Within DFT (r2SCAN), yavapaiite-type BaGe(PO4)2 (space group C2/m) (at 600 K) is found to have a 100 × F_cubic/F_harmonic at classical thermal displacements of 18, a four-phonon percentage of the total scattering rate of heat-carrying phonons of 26 and a percentage of lattice thermal conductivity from wave-like tunnelling of 23. monoclinic Sr₂B₂O₅ (space group No. 14) (calculated at 300 K) was studied in DFT (r2SCAN), where its 100 × F_cubic/F_harmonic at classical thermal displacements equals 14, its four-phonon percentage of the total scattering rate of heat-carrying phonons equals 15 and its percentage of lattice thermal conductivity from wave-like tunnelling equals 17. Within DFT (r2SCAN), trigonal ZrGe₂O₆ (space group No. 162) (calculated at 600 K) is found to have a 100 × F_cubic/F_harmonic at classical thermal displacements of 16, a four-phonon percentage of the total scattering rate of heat-carrying phonons of 5 and a percentage of lattice thermal conductivity from wave-like tunnelling of 8. Within DFT (r2SCAN), monoclinic magnesium vanadium oxide MgV₂O₆ (space group No. 12) (calculated at 300 K) is found to have a 100 × F_cubic/F_harmonic at classical thermal displacements of 14, a four-phonon percentage of the total scattering rate of heat-carrying phonons of 18 and a percentage of lattice thermal conductivity from wave-like tunnelling of 14. tetragonal BaScS₂F (space group No. 123) (calculated at 300 K) was studied in DFT (r2SCAN), where its 100 × F_cubic/F_harmonic at classical thermal displacements equals 17, its four-phonon percentage of the total scattering rate of heat-carrying phonons equals 8 and its percentage of lattice thermal conductivity from wave-like tunnelling equals 6. monoclinic hafnium tin sulfide HfSnS₄ (space group No. 10) (calculated at 300 K) was studied in r2SCAN+rVV10, where its 100 × F_cubic/F_harmonic at classical thermal displacements equals 17, its four-phonon percentage of the total scattering rate of heat-carrying phonons equals 13 and its percentage of lattice thermal conductivity from wave-like tunnelling equals 3. orthorhombic barium yttrium copper selenide BaYCuSe₃ (space group No. 63) (calculated at 300 K) was studied in r2SCAN+rVV10, where its 100 × F_cubic/F_harmonic at classical thermal displacements equals 20, its four-phonon percentage of the total scattering rate of heat-carrying phonons equals 10 and its percentage of lattice thermal conductivity from wave-like tunnelling equals 7. Within r2SCAN+U, rhombohedral manganese iron chromium oxide Mn₂FeCr₃O₈ (space group No. 166) (calculated at 600 K) is found to have a 100 × F_cubic/F_harmonic at classical thermal displacements of 21, a four-phonon percentage of the total scattering rate of heat-carrying phonons of 10 and a percentage of lattice thermal conductivity from wave-like tunnelling of 4. InTe (space group Fm-3m) (at 300 K) was studied in r2SCAN+rVV10, where its 100 × F_cubic/F_harmonic at classical thermal displacements equals 28, its four-phonon percentage of the total scattering rate of heat-carrying phonons equals 21 and its percentage of lattice thermal conductivity from wave-like tunnelling equals 2. tetragonal ordered NaMgAs₀.₅P₀.₅ (space group No. 99) (calculated at 300 K) was studied in DFT (r2SCAN), where its 100 × F_cubic/F_harmonic at classical thermal displacements equals 19, its four-phonon percentage of the total scattering rate of heat-carrying phonons equals 25 and its percentage of lattice thermal conductivity from wave-like tunnelling equals 10. Within r2SCAN+U+rVV10, CdI2-type MnI₂ (calculated at 300 K) is found to have a 100 × F_cubic/F_harmonic at classical thermal displacements of 23, a four-phonon percentage of the total scattering rate of heat-carrying phonons of 9 and a percentage of lattice thermal conductivity from wave-like tunnelling of 3. rhombohedral nickel chromium fluoride NiCrF₆ (space group No. 148) (calculated at 600 K) was studied in r2SCAN+U, where its 100 × F_cubic/F_harmonic at classical thermal displacements equals 26, its four-phonon percentage of the total scattering rate of heat-carrying phonons equals 17 and its percentage of lattice thermal conductivity from wave-like tunnelling equals 15.